crystal	symmetry	case	theory	electronic density of states near the Fermi level (within about 0.2 eV) [states/eV per atom]
Ba1 Ga2 Ni2	C2/m	-	DFT-HSE06	0.452
ordered Ta₂.₅Nb₀.₅C₂	P4/m	under 6 GPa	DFT-r2SCAN	0.388